## 1T-hafnium(IV) selenide (space group P-3m1, no. 164), neutral H interstitial, in-plane strain: +0.8% biaxial, plane: (0001), cell size: 27 atoms, μ_Hf at the Hf-rich limit
vdW-DF-cx results
remark: doubtful: it includes the strain energy of another functional's geometry
defect formation energy: 0.97 eV

## gallium aluminum nitride (GaAl2N3) (space group P3m1, no. 156), neutral Al vacancy (site 1 of 4), 48-atom simulation cell, with respect to the elemental phases
PET-OMat-S (machine-learned potential) results
defect formation energy: 8.43 eV

## niobium tungsten sulfide (NbWS4) (space group P-6m2, no. 187), neutral Nb vacancy, 24-atom simulation cell, with respect to the elemental phases
vdW-DF-C09 results
remark: doubtful: it includes the strain energy of another functional's geometry
defect formation energy: 5.61 eV

## titanium orthosilicate (TiSiO4) (space group C2/m, no. 12), neutral O vacancy (next to 3 Si), 36-atom simulation cell, with respect to the elemental phases
PBEsol results
defect formation energy: 3.83 eV

## Ge3Si (space group P3m1, no. 156), neutral Si vacancy, Ge-rich limit, 36-atom supercell
r²SCAN results
remark: doubtful: it includes the strain energy of another functional's geometry
defect formation energy: 2.82 eV

## indium aluminum phosphide (InAl2P3) (space group Imm2, no. 44), neutral P vacancy (next to 2 Al and 2 In), 30-atom simulation cell, with respect to the elemental phases
MACE-MPA-0 (machine-learned potential) results
defect formation energy: 2.40 eV

## hafnium tungsten titanium oxide (Hf2WTiO8) (space group Cmmm, no. 65), neutral Hf vacancy, 24-atom simulation cell, with respect to the elemental phases
PBEsol results
remark: doubtful: it includes the strain energy of another functional's geometry
defect formation energy: 4.78 eV

## tetragonal hafnium(II) hydride, neutral Hf self-interstitial, H-rich limit, 24-atom supercell
optB88-vdW results
remark: doubtful: it includes the strain energy of another functional's geometry
defect formation energy: 10.99 eV

## indium gallium aluminum arsenide (InGa2AlAs4) (space group R3m, no. 160), neutral In vacancy, 32-atom simulation cell, with respect to the elemental phases
PBE+D3(BJ) results
remark: doubtful: it includes the strain energy of another functional's geometry
defect formation energy: 2.98 eV

## magnesium scandium aluminum oxide (MgScAlO4) (space group R3m, no. 160), neutral Mg vacancy, +0.5% biaxial epitaxial strain on (0001) (ordered-phase indexing), 28-atom simulation cell, elemental phases as reference
PBE results
defect formation energy: 8.64 eV

## rhenium (Re) (space group P6_3/mmc, no. 194), neutral single vacancy (site 1 of 2), 36-atom simulation cell, with respect to the elemental phases
PBE results
defect formation energy: 3.47 eV

## lead vanadium oxide (PbVO3) (space group P4mm, no. 99), neutral O vacancy (2-fold site), 30-atom simulation cell, with respect to the elemental phases
r²SCAN results
remark: doubtful: it includes the strain energy of another functional's geometry
defect formation energy: 5.02 eV

## Ti5Al2C3 (space group R-3m), neutral Ti vacancy (site 1 of 3), 40-atom cell, from the pure elements
PET-OMat-S (machine-learned potential) results
defect formation energy: 7.14 eV

## half-Heusler YNiBi, neutral Bi self-interstitial, 24-atom simulation cell, with respect to the elemental phases
r²SCAN results
remark: doubtful: it includes the strain energy of another functional's geometry
defect formation energy: 5.85 eV

## SnGe2SiO8 (space group C2/m, no. 12), neutral O vacancy (next to 2 Ge and 1 Sn), 36-atom simulation cell, with respect to the elemental phases
MACE-MPA-0 (machine-learned potential) results
defect formation energy: 4.37 eV

## chalcopyrite cadmium tin diarsenide, neutral As antisite on the Sn site, 32-atom simulation cell, with respect to the elemental phases
PET-MAD-S 1.6 (machine-learned potential) results
defect formation energy: 1.09 eV